Compound	System	Functional	Remark	Isotropic hyperfine coupling constant of ¹⁷⁷Hf [MHz]	¹⁷⁷Hf dipolar HFC A_dip (A∥ = A_iso + 2A_dip) [MHz]
monoclinic HfO2	Sc–W complex (Sc(Hf)–W(Hf)), charge -1, spin 1, about C1 symmetry, nucleus: Hf with 7 O at 2.05 to 2.25 Å, 3.41 Å from the atom with the most spin	r²SCAN on HSE06 geometries	hardly checked against measurements for such a metal; the isotropic part lacks core polarization	8.59	0.23